DFT results

r2SCAN meta-GGA gives migration of the Cu interstitial in zirconium nitride ZrN (Fm-3m, No. 225) a QTAIM (Bader) net atomic charge of Cu at the saddle point of 0.19 e, a transition-state copper magnetic moment of 0.0 μ_B, a relaxation volume at the saddle point of 18.0 Å3, a shortest Cu-N interatomic distance at the saddle point of 1.82 Å and a shortest Cu-Zr interatomic distance at the saddle point of 2.19 Å.
r2SCAN on r2SCAN+rVV10 geometries predicts that a surface Cu atom (bonded to 9 Cu, and to Cl of the adsorbate; level with the adsorbate-free surface's top heavy atom; one of 3 alike) beside the adsorbed product of the step SiH2Cl2 → SiH2Cl* + Cl* on clean Cu(111) surface (coverage 1.14 per nm²) (remark: the product may have lower forms) has an atoms-in-molecules (AIM) charge on Cu in the ground state of 0.14 e and a final-state Bader charge of Cu, including the core-hole charge of 0.64 e.
r2SCAN+rVV10 gives one Cu atom on free-standing monolayer 1H-MoS2 with two neighbouring S vacancies in the upper face (where it lands from below) a net Bader charge of Cu of 0.58 e, a Hirshfeld moment on Cu of 0.03 μ_B, a net spin moment of 1 μ_B, a nearest-neighbour Cu–S distance of 2.22 Å and a nearest-neighbour Cu–Mo distance of 2.66 Å.
r2SCAN meta-GGA predicts that a vacancy of Cu in Cu2O (Pn-3m) (charge -1, atom: Cu with 2 O at 1.84 Å, 3.0 Å from the defect) has a QTAIM atomic charge of Cu in the ground state of 0.57 e and a Bader charge difference Δq of Cu (defective minus pristine crystal) of 0.02 e.